When the yttrium–yttrium complex (YLa–YLa) in hexagonal La2O3 (defect charge -1, electron spin 1/2, point symmetry ~C1) is calculated with PBEsol on HSE06 geometries (remark: the defect's images may have set the spin's place), the net unpaired spin on all lanthanum atoms combined is 0.51 electrons, the net unpaired spin on all oxygen atoms combined is 0.44 electrons and the net unpaired spin on all yttrium atoms combined is 0.04 electrons.